{"compound": "InGaZnO₄ (amorphous, low density, 5.24 g/cm³)", "system": "Zn atom (neighbours O at 1.93, 2.03 and 2.05 Å; H at 1.69 Å; nearest metal Zn at 3.06 Å; 1.69 Å from the defect) at interstitial H (charge -1; as H on metal; nearest metals Zn at 1.7 Å, Zn at 1.8 Å, In at 3.1 Å, In at 3.4 Å and Zn at 3.7 Å)", "method": "HSE06 ΔSCF on r²SCAN geometries", "remark": "not checked against measurements; a learned potential made the glass; the structure isn't a minimum in HSE06; usually not the lowest form at this charge; includes a lasting rearrangement of the glass; without the cell's charged background, about 0.2 eV higher per unit of positive charge", "core-level Zn 2p binding-energy shift (relative to its element's mean in the defect-free film) [eV]": 0.35}